First-principles data

When Fe3Co3Ga2 (R-3m) is calculated with DFT-PBE (remark: not the ground state; doubtful), the calculated energy band gap is 0.00 eV.
We ran GW (G₀W₀@PBE) on Ga2PAs (P3m1) (+0.8% biaxial strain in the (0001) plane) and found that its calculated minimum direct band gap is 1.262 eV. In the lab, GaP0.5As0.5 (alloy, F-43m) shows a smallest direct gap of 2.04 eV (polycrystal, 1e+17 carriers per cm³, 300 K, electroreflectance).
When Zn2SnGeN4 (Pc) (+1.5% uniaxial strain along [001]) is calculated with HSE06@PBE, the calculated energy band gap is 1.86 eV.
When CdHgS2 (P3m1) (on the lattice of CdHgSe2) is calculated with DFT-PBEsol, the bulk modulus B0 is 31 GPa.
When VCrN2 (P4/mmm) is calculated with DFT-PBEsol (remark: doubtful), the average volume per atom is 8.5 Å³/atom.
We ran PET-OMat-S (machine-learned potential) on Co6Ag (P-3m1) and found that its average volume per atom is 11.9 Å³/atom.
We ran r²SCAN+D3(BJ) on In3GaSe2S2 (R3m) and found that its average volume per atom is 26.6 Å³/atom.
When V3Fe3C (Fd-3m) is calculated with DFT-PBE, the cell length a is 10.76 angstrom. Measurements on V3Fe3C (Fd-3m) find a = 10.877 Å (eta (filled Ti2Ni type)).